r2SCAN+rVV10 on r2SCAN geometries gives one impact of a neutral 25 eV Ar atom on amorphous SiO2 with 4.1 Si-CH3 per nm² (incident along the normal, aimed at a point 0.1 Å from the highest Si atom, on a line that passes 1.28 Å from H 1.7 Å above the top and 1.40 Å from C 0.8 Å above the top, slab at 0 K, at the moment of the greatest force on the projectile) (remark: not checked against measurements; one trajectory, not a mean; a learned potential made the glass) a P.E. w.r.t. the resting slab and a non-interacting projectile of 13.00 eV.
DFT (r2SCAN) gives one impact of a neutral 35 eV Ar atom on fluorinated (-111) facet of m-HfO2 carrying 18.3 F per nm² (incident along the normal, aimed at a point 0.1 Å from the middle of the widest gap between the top atoms, on a line that passes 1.73 Å from F 1.0 Å above the top and 1.85 Å from F 0.3 Å above the top, slab at 0 K, at the moment of the greatest force on the projectile) (remark: not checked against measurements; one trajectory, not a mean) a P.E. w.r.t. the resting slab and a non-interacting projectile of 25.30 eV.
r2SCAN+rVV10 on r2SCAN geometries gives one impact of a neutral 50 eV Ar atom on p(2×2)-reconstructed clean Si(100) with buckled dimers (incident at 75° from the normal, on a line that passes 0.90 Å from Si at the top and 1.96 Å from Si 0.7 Å below the top, slab at 0 K, at the moment of the greatest force on the projectile) (remark: not checked against measurements; one trajectory, not a mean) a P.E. w.r.t. the resting slab and a non-interacting projectile of 9.36 eV.
RPBE on r2SCAN geometries gives one impact of a neutral 15 eV He atom on bare W(100) (incident along the normal, on a line that passes 0.93 Å from W at the top and 1.44 Å from W 1.5 Å below the top, slab at 0 K, at the moment of the greatest force on the projectile) (remark: not checked against measurements; one trajectory, not a mean) a P.E. w.r.t. the resting slab and a non-interacting projectile of 11.16 eV.
PBEsol on r2SCAN geometries predicts that one impact of a neutral 6.8 eV Xe atom on bare Pt(111) (incident at 30° from the normal, on a line that passes 1.27 Å from Pt at the top and 1.59 Å from Pt at the top, slab at 0 K, at the moment of the greatest force on the projectile) (remark: not checked against measurements; one trajectory, not a mean) has a P.E. w.r.t. the resting slab and a non-interacting projectile of 2.85 eV.
DFT (r2SCAN) gives one impact of a neutral 5 eV Ar atom on graphite(0001) (incident at 60° from the normal, on a line that passes 1.79 Å from C at the top and 1.37 Å from C at the top, slab at 0 K, at the moment of the greatest force on the projectile) (remark: not checked against measurements; one trajectory, not a mean) a P.E. w.r.t. the resting slab and a non-interacting projectile of 0.99 eV.
DFT (r2SCAN) predicts that one impact of a neutral 25 eV Ar atom on bare Mo(110) (incident along the normal, aimed at a point 0.1 Å from the middle of the widest gap between the top atoms, on a line that passes 1.56 Å from Mo at the top and 1.72 Å from Mo at the top, slab at 0 K, at the moment of the greatest force on the projectile) (remark: not checked against measurements; one trajectory, not a mean) has a P.E. w.r.t. the resting slab and a non-interacting projectile of 13.84 eV.